Formula & Case & Functional & Remark & Result \\
\hline
α-cristobalite SiO2(101) with 4.9 single silanols per nm² & etch step (*O)3Sn(OH) + HCl(g) → (*O)3SnCl + H2O(g) (HCl replacing OH; Sn in place of the reacting Si atom), 1.63 nm² cell & rev-vdW-DF2//r2SCAN+rVV10 & not checked against measurements & energy of adsorption before reaction (negative = favourable) -0.39 eV; ΔE (separated reactants → separated products) -0.49 eV; E(adsorbed products) − E(separated reactants) -1.07 eV; E$_{des}$ of the gaseous product 0.58 eV \\
Si(111), with one H on each top Si atom & etch step H2O2(g) → H2O (near the surface, with no covalent bond to it) + O (on its neighbour Si and the site's own Si), with the surface's Si-Si (the named bond) parted (the first reaction of H2O2 near the Si-Si back bond of (*Si)2Si(OH)2; once the site has reacted with 1 H2O), 1.15 nm² cell & HSE06-D3(BJ)//r2SCAN+rVV10 with a CCSD(T) cluster correction & not checked against measurements & adsorption energy of the reactant in the initial state, negative when bound -0.49 eV; reaction energy ΔE$_r$ from the isolated reactants to the product -5.67 eV \\